InAl4P5 [Cm] by MS-B86bl → enthalpy of formation -0.59 eV per atom
Zr2GeS5Te [Cm] by LDA → V/N 23.0 Å³ per atom
MgRb2GeTe4 [I-42m] by GGA-PBEsol → hole eff. mass (directional harmonic avg.) 0.698 m0, arithmetic mean of the Voigt and Reuss shear moduli 9.46 GPa, Young's modulus (Voigt–Reuss–Hill average) 24.19 GPa, second-order elastic constant C11 31.38 GPa, second-order elastic constant C12 10.76 GPa
NiO [R-3m], -2% uniaxial strain along [1-100] by r2SCANh → net magnetic moment μ 0.00 μB per atom
In3Zr6C2As [Cm] by HSE06 → enthalpy of formation -0.76 eV per atom
PtW [P-1] by r2SCAN+SOC → V/N 15.3 Å³ per atom
InY3O [Pm-3m] by MS-B86bl → electronic DOS in a window of about ±0.4 eV centered on the Fermi energy 0.650 states/eV per atom
BaPdP [P63/mmc] by r²SCAN → product of resistivity and electron mean free path along the c direction 139.3 10⁻¹⁶ Ω m²